compound	symmetry	theory	result
F$_2$O$_6$P$_2$U	P$\bar{3}$m1	r2SCAN+rVV10	formation energy -2.92 eV per atom
La8Ru2In	C2/m	DFT-r2SCAN	mean Bader basin volume (La) 29.8 Å³; mean Bader basin volume (Ru) 32.0 Å³; mean Bader basin volume (In) 47.0 Å³
InLa$_2$Sc	I4/mmm	DFT-r2SCAN	states at the Fermi level 0.98 per eV per atom
C10H10N2O	P-1	DFT-HSE06	calculated least direct gap 3.71 eV; calculated band gap with spin-orbit coupling 3.69 eV
AmCaMgNbO$_6$	Pc	DFT-HSE06	calculated least direct gap 3.23 eV
AcCs$_3$La$_2$S$_6$	C2/m	r2SCAN+rVV10	nearest neighbours (La–S) 2.92 Å; nearest neighbours (Ac–S) 3.00 Å; nearest neighbours (Cs–S) 3.50 Å
Ti3IrPd2	P4/mmm	DFT-r2SCAN	magnetic moment 0.00 μB per atom
ClF$_5$GeO$_2$	C222$_1$	r2SCAN with spin–orbit coupling	valence spin splitting 4 meV; conduction spin splitting 0.00 meV